First-principles data

formula; symmetry; system; theory; result
orthorhombic BaS3 (barium trisulfide); P2_12_12; -; r2SCAN+rVV10; total magnetic moment per atom 0.00 μ_B/atom
tetragonal K2Au4S3 (potassium gold sulfide); P-42_1m; -; r2SCAN; "D_calc 6.98 g/cm³; atomisation energy per atom 3.30 eV atom⁻¹"
monoclinic KBe2H5 (potassium beryllium hydride); C2; treated as non-magnetic; r2SCAN; "D_calc 1.15 g/cm³; atomisation energy per atom 2.75 eV atom⁻¹"
rhombohedral AcCoO3 (actinium cobalt oxide); R-3c; treated as non-magnetic; r2SCAN+U; E_form -2.50 eV atom⁻¹